Calculated properties

When LiMg2CoFeS5 (P1) is calculated with derived from the RPA on formation and cohesion (on r2SCAN's orbitals), the heat of formation per weight by the RPA is 3.195 kJ/g. We ran derived from the RPA on formation and cohesion (on r2SCAN's orbitals) on ZrMo3B2C2 (Amm2) and found that its heat of formation per weight by the RPA is 0.902 kJ/g.